Computed values

Q: What does r2SCAN give for monoclinic Mg₁₂CSe₁₁ (#9) (middle dopant pair)?
A: The cell spin magnetic moment is 4 μ_B and the largest local magnetic moment (spin contribution) is 1.217 μ_B.

Task: estimate the r2SCAN result for a Ni_Zn center in Ti₂ZnN MAX phase (on 1 of 8 sublattice sites).
Answer: substitutional energy 0.63 eV

Q: What does PBEsol give for orthorhombic In₃GaN₂As₂ (#35)?
A: The DOS within ~0.4 eV of EF is 0.172 states/eV per atom.

Task: estimate the N12 result for a neutral Al_As center in monoclinic AlAsSe₃ (#12) (30-atom supercell, referenced to the pure elements) (remark: doubtful: it includes the strain energy of another functional's geometry).
Answer: defect formation enthalpy ΔHf -1.12 eV